DFT results

hexagonal Ca2AsH (No. 187), under 6 GPa pressure by DFT (r2SCAN) => a 4.632 Å, unit-cell parameter c 5.411 Å, theoretical density 2.578 g/cm³, mean nearest-neighbour (NN) spacing 2.674 Å
rhombohedral WZnO3 (No. 167) by DFT (PBE) => volume 10.9 Å³ per atom